Calculated properties

Within r2SCAN+U, CoPdPt2O6 in Cmmm, #65 is found to have a density of states effective mass for electrons of 3.7 m0, a N_C (300 K) of 1.8e+20 cm⁻³, a ΔE to next CB (same spin) of 0.24 eV, an effective hole mass of 1.4 m0, a m_h* (DOS) of 4.1 m0 and an effective DOS N_v (T = 300 K) of 2.1e+20 cm⁻³.

Within r2SCAN+rVV10, LiMg2InTe4 in I-42m, #121 is found to have a density of states effective mass for electrons of 0.70 m0, a N_C (300 K) of 1.5e+19 cm⁻³, an energy of the next conduction band above the lowest one of 0.65 eV, an effective hole mass of 0.85 m0, a m_h* (DOS) of 1.5 m0 and an effective DOS N_v (T = 300 K) of 4.4e+19 cm⁻³.

ordered Na1.5Li1.5MnCO7P in P1, #1 was studied in r2SCAN+U, where its density of states effective mass for electrons equals 0.62 m0, its N_C (300 K) equals 1.2e+19 cm⁻³, its ΔE to next CB (same spin) equals 0.68 eV, its m_h* (DOS) equals 15 m0, its effective DOS N_v (T = 300 K) equals 1.5e+21 cm⁻³ and its valence-band separation E_v1 − E_v2 within the VBM spin channel equals 0.16 eV.

Eu2InSbO7 in Imma, #74 was studied in r²SCAN, where its density of states effective mass for electrons equals 5.1 m0, its N_C (300 K) equals 2.9e+20 cm⁻³, its ΔE to next CB (same spin) equals 0.08 eV, its energy distance to the bottom of the conduction band of opposite spin equals 2.69 eV, its effective hole mass equals 3.3 m0 and its m_h* (DOS) equals 2.6 m0.

C5H6ClN3 in P21/c, #14 was studied in r2SCAN+rVV10, where its density of states effective mass for electrons equals 4.2 m0, its N_C (300 K) equals 2.2e+20 cm⁻³, its energy of the next conduction band above the lowest one equals 0.00 eV, its effective hole mass equals 7.1 m0, its m_h* (DOS) equals 8.2 m0 and its effective DOS N_v (T = 300 K) equals 5.9e+20 cm⁻³.

Within r2SCAN+U+rVV10, TlMgMnCl6 in P-3, #147 is found to have a density of states effective mass for electrons of 1.1 m0, a N_C (300 K) of 2.9e+19 cm⁻³, a ΔE to next CB (same spin) of 3.55 eV, an effective hole mass of 4.4 m0, a m_h* (DOS) of 9.9 m0 and an effective DOS N_v (T = 300 K) of 7.8e+20 cm⁻³.

K3Bi3USe8 in R-3m, #166 was studied in r2SCAN+rVV10, where its density of states effective mass for electrons equals 5.5 m0, its N_C (300 K) equals 3.2e+20 cm⁻³, its ΔE to next CB (same spin) equals 0.01 eV, its effective hole mass equals 16 m0, its m_h* (DOS) equals 9.9 m0 and its effective DOS N_v (T = 300 K) equals 7.8e+20 cm⁻³.

K3InF6 in Pn-3 was studied in r²SCAN, where its density of states effective mass for electrons equals 0.61 m0, its N_C (300 K) equals 1.2e+19 cm⁻³, its energy of the next conduction band above the lowest one equals 1.26 eV, its effective hole mass equals 8.2 m0, its m_h* (DOS) equals 21 m0 and its effective DOS N_v (T = 300 K) equals 2.5e+21 cm⁻³.

Within r2SCAN+rVV10, K4CaBr6 in R-3c, #167 is found to have a density of states effective mass for electrons of 0.38 m0, a N_C (300 K) of 5.9e+18 cm⁻³, an energy of the next conduction band above the lowest one of 0.96 eV, an effective hole mass of 7.4 m0, a m_h* (DOS) of 15 m0 and an effective DOS N_v (T = 300 K) of 1.4e+21 cm⁻³.

Ca6Pb2NF in Fm-3m, #225 was studied in r²SCAN, where its density of states effective mass for electrons equals 0.34 m0, its N_C (300 K) equals 5e+18 cm⁻³, its energy of the next conduction band above the lowest one equals 0.00 eV, its effective hole mass equals 0.10 m0, its m_h* (DOS) equals 0.46 m0 and its effective DOS N_v (T = 300 K) equals 7.8e+18 cm⁻³.

Within r²SCAN, Na2Li2PbO4 in C2/m, #12 is found to have a density of states effective mass for electrons of 0.42 m0, a N_C (300 K) of 6.8e+18 cm⁻³, an energy of the next conduction band above the lowest one of 3.77 eV, an effective hole mass of 3.7 m0, a m_h* (DOS) of 6.9 m0 and an effective DOS N_v (T = 300 K) of 4.6e+20 cm⁻³.

Ca(NH2)2 in P21/c, #14 was studied in r²SCAN, where its density of states effective mass for electrons equals 0.47 m0, its N_C (300 K) equals 8.2e+18 cm⁻³, its energy of the next conduction band above the lowest one equals 2.12 eV, its effective hole mass equals 1.7 m0, its m_h* (DOS) equals 4.3 m0 and its effective DOS N_v (T = 300 K) equals 2.2e+20 cm⁻³.

Within r2SCAN+rVV10, (NH4)2CuCl4·2H2O in P42/mnm, #136 is found to have a density of states effective mass for electrons of 13 m0, a N_C (300 K) of 1.1e+21 cm⁻³, a ΔE to next CB (same spin) of 0.00 eV, an energy distance to the bottom of the conduction band of opposite spin of 3.61 eV, an effective hole mass of 5.6 m0 and a m_h* (DOS) of 5.0 m0.

MgTiF5 in C2/c, #15 was studied in r2SCAN+U, where its density of states effective mass for electrons equals 30 m0, its N_C (300 K) equals 4.1e+21 cm⁻³, its ΔE to next CB (same spin) equals 0.12 eV, its m_h* (DOS) equals 32 m0 and its effective DOS N_v (T = 300 K) equals 4.6e+21 cm⁻³.

Within r²SCAN, thenardite-type Ag2SO4 is found to have a density of states effective mass for electrons of 0.48 m0, a N_C (300 K) of 8.3e+18 cm⁻³, an energy of the next conduction band above the lowest one of 2.69 eV, an effective hole mass of 2.1 m0, a m_h* (DOS) of 3.8 m0 and an effective DOS N_v (T = 300 K) of 1.8e+20 cm⁻³.

C15H16N2O in Cc was studied in r2SCAN+rVV10, where its density of states effective mass for electrons equals 5.0 m0, its N_C (300 K) equals 2.8e+20 cm⁻³, its energy of the next conduction band above the lowest one equals 0.14 eV, its effective hole mass equals 3.0 m0, its m_h* (DOS) equals 5.2 m0 and its effective DOS N_v (T = 300 K) equals 3e+20 cm⁻³.

Within r2SCAN+U, YCrF6 in Fm-3m, #225 is found to have a density of states effective mass for electrons of 4.4 m0, a N_C (300 K) of 2.4e+20 cm⁻³, a ΔE to next CB (same spin) of 0.01 eV, an effective hole mass of 9.8 m0, a m_h* (DOS) of 10 m0 and an effective DOS N_v (T = 300 K) of 8.1e+20 cm⁻³.

Within r²SCAN, YBi(PO4)2 in I-4m2, #119 is found to have a density of states effective mass for electrons of 2.7 m0, a N_C (300 K) of 1.1e+20 cm⁻³, an energy of the next conduction band above the lowest one of 0.23 eV, an effective hole mass of 0.97 m0, a m_h* (DOS) of 2.3 m0 and an effective DOS N_v (T = 300 K) of 8.8e+19 cm⁻³.

Na2CuSnSe4 in I-4 was studied in r2SCAN+rVV10, where its density of states effective mass for electrons equals 2.4 m0, its N_C (300 K) equals 9.2e+19 cm⁻³, its ΔE to next CB (same spin) equals 1.76 eV, its energy distance to the bottom of the conduction band of opposite spin equals 1.35 eV, its effective hole mass equals 1.0 m0 and its m_h* (DOS) equals 0.83 m0.

Within r2SCAN+rVV10, TlCuCdS2 in P2/c, #13 is found to have a density of states effective mass for electrons of 0.62 m0, a N_C (300 K) of 1.2e+19 cm⁻³, an energy of the next conduction band above the lowest one of 0.23 eV, an effective hole mass of 1.2 m0, a m_h* (DOS) of 2.0 m0 and an effective DOS N_v (T = 300 K) of 7.1e+19 cm⁻³.

Ac2ONI in I-4m2, #119 was studied in r2SCAN+rVV10, where its density of states effective mass for electrons equals 0.65 m0, its N_C (300 K) equals 1.3e+19 cm⁻³, its energy of the next conduction band above the lowest one equals 1.00 eV, its effective hole mass equals 1.7 m0, its m_h* (DOS) equals 3.6 m0 and its effective DOS N_v (T = 300 K) equals 1.7e+20 cm⁻³.

Ca3Fe2Zr2SiO12 in I41/acd, #142 was studied in r2SCAN+U, where its density of states effective mass for electrons equals 16 m0, its N_C (300 K) equals 1.6e+21 cm⁻³, its ΔE to next CB (same spin) equals 0.00 eV, its effective hole mass equals 17 m0, its m_h* (DOS) equals 13 m0 and its effective DOS N_v (T = 300 K) equals 1.2e+21 cm⁻³.

BaMnBr5 in C2/c was studied in r2SCAN+U+rVV10, where its density of states effective mass for electrons equals 7.7 m0, its N_C (300 K) equals 5.4e+20 cm⁻³, its ΔE to next CB (same spin) equals 0.00 eV, its effective hole mass equals 1.5 m0, its m_h* (DOS) equals 2.1 m0 and its effective DOS N_v (T = 300 K) equals 7.8e+19 cm⁻³.

Cs2PbBr3Cl in Immm was studied in r2SCAN+rVV10, where its density of states effective mass for electrons equals 1.1 m0, its N_C (300 K) equals 2.8e+19 cm⁻³, its energy of the next conduction band above the lowest one equals 0.16 eV, its effective hole mass equals 0.34 m0, its m_h* (DOS) equals 1.0 m0 and its effective DOS N_v (T = 300 K) equals 2.6e+19 cm⁻³.

K2Ca2Ge2O7 in P-31m was studied in r²SCAN, where its density of states effective mass for electrons equals 0.45 m0, its N_C (300 K) equals 7.6e+18 cm⁻³, its energy of the next conduction band above the lowest one equals 2.26 eV, its effective hole mass equals 3.9 m0, its m_h* (DOS) equals 13 m0 and its effective DOS N_v (T = 300 K) equals 1.2e+21 cm⁻³.

Tl2TaSCl5 in I4mm, #107 was studied in r2SCAN+rVV10, where its density of states effective mass for electrons equals 2.1 m0, its N_C (300 K) equals 7.4e+19 cm⁻³, its energy of the next conduction band above the lowest one equals 0.29 eV, its effective hole mass equals 1.1 m0, its m_h* (DOS) equals 1.8 m0 and its effective DOS N_v (T = 300 K) equals 6.2e+19 cm⁻³.

Mg2PH in R-3m was studied in r²SCAN, where its density of states effective mass for electrons equals 0.96 m0, its N_C (300 K) equals 2.4e+19 cm⁻³, its energy of the next conduction band above the lowest one equals 0.90 eV, its effective hole mass equals 0.83 m0, its m_h* (DOS) equals 3.8 m0 and its effective DOS N_v (T = 300 K) equals 1.8e+20 cm⁻³.

Within r2SCAN+rVV10, Ra2PuS6 in P42/nmc, #137 is found to have a density of states effective mass for electrons of 17 m0, a N_C (300 K) of 1.7e+21 cm⁻³, a ΔE to next CB (same spin) of 0.12 eV, an effective hole mass of 2.3 m0, a m_h* (DOS) of 6.2 m0 and an effective DOS N_v (T = 300 K) of 3.9e+20 cm⁻³.

Within r²SCAN, KCoNpN3 in P-1, #2 is found to have a density of states effective mass for electrons of 3.2 m0, a N_C (300 K) of 1.4e+20 cm⁻³, a ΔE to next CB (same spin) of 0.22 eV, an effective hole mass of 1.0 m0, a m_h* (DOS) of 3.3 m0 and an effective DOS N_v (T = 300 K) of 1.5e+20 cm⁻³.

Within r²SCAN, ordered CaIn0.5Al0.5F4 in P2/m, #10 is found to have a density of states effective mass for electrons of 1.0 m0, a N_C (300 K) of 2.6e+19 cm⁻³, an energy of the next conduction band above the lowest one of 2.48 eV, an effective hole mass of 2.2 m0, a m_h* (DOS) of 3.6 m0 and an effective DOS N_v (T = 300 K) of 1.7e+20 cm⁻³.

SrPb2P2 in R-3m, #166 was studied in r2SCAN+rVV10, where its density of states effective mass for electrons equals 0.19 m0, its N_C (300 K) equals 2e+18 cm⁻³, its energy of the next conduction band above the lowest one equals 1.61 eV, its effective hole mass equals 0.29 m0, its m_h* (DOS) equals 0.27 m0 and its effective DOS N_v (T = 300 K) equals 3.5e+18 cm⁻³.

Within r2SCAN+rVV10, RuBr4 in Cmmm, #65 is found to have a density of states effective mass for electrons of 8.9 m0, a N_C (300 K) of 6.7e+20 cm⁻³, a ΔE to next CB (same spin) of 0.00 eV, an effective hole mass of 3.6 m0, a m_h* (DOS) of 7.9 m0 and an effective DOS N_v (T = 300 K) of 5.6e+20 cm⁻³.